Computed values

HfCu₂As₂ (space group No. 164)
functional: r²SCAN
bulk modulus: 121 GPa

La₄CoBi₂ (space group No. 139)
functional: r2SCAN+rVV10
bulk modulus: 56 GPa

SmRhGe (space group No. 62)
functional: r²SCAN
bulk modulus: 118 GPa

MgCr₄S₈ (space group No. 166)
functional: r²SCAN
bulk modulus: 60 GPa

Ba₂LaAl₂P₄ (space group No. 12)
functional: r2SCAN+rVV10
bulk modulus: 53 GPa

Pd2CrO6 (space group P-1)
functional: r2SCAN+rVV10
bulk modulus: 82 GPa

Sc6P3SeS2 (space group C2/m)
functional: r²SCAN
bulk modulus: 99 GPa

huntite-type yttrium chromium borate
functional: r2SCAN+U
bulk modulus: 193 GPa

CaV₂O₄ (space group No. 20)
functional: r2SCAN+U
bulk modulus: 183 GPa

TiPtCuZn (space group No. 216)
functional: r²SCAN
bulk modulus: 175 GPa

CsAu(SeO₄)₂ (space group No. 12)
functional: r²SCAN
bulk modulus: 24 GPa

ScRuIrSi2 (space group I-4m2)
functional: r²SCAN
bulk modulus: 189 GPa

SrRuSn₂ (space group No. 11)
functional: r²SCAN
bulk modulus: 72 GPa

CoGaSn (space group No. 139)
functional: r²SCAN
bulk modulus: 107 GPa

Sr2Ca3As4 (space group P21/c)
functional: r2SCAN+rVV10
bulk modulus: 49 GPa

Nb₄CoP (space group No. 124)
functional: r²SCAN
bulk modulus: 204 GPa

VNiB (space group No. 63)
functional: r²SCAN
bulk modulus: 262 GPa

InHfNbO₆ (space group No. 163)
functional: r²SCAN
bulk modulus: 177 GPa

SrPd₃Al₅ (space group No. 63)
functional: r²SCAN
bulk modulus: 95 GPa

C₁₆H₁₂AgClN₂O₄S (space group No. 2)
functional: r2SCAN+rVV10
bulk modulus: 14 GPa

SrZnV(PO₄)₂ (space group No. 2)
functional: r2SCAN+U
bulk modulus: 90 GPa

Ni4InSb12 (space group Im-3)
functional: r²SCAN
bulk modulus: 79 GPa

C₁₀H₁₂N₂O₇ (space group No. 1)
functional: r2SCAN+rVV10
bulk modulus: 21 GPa

Ca₂PtGa₃ (space group No. 8)
functional: r²SCAN
bulk modulus: 67 GPa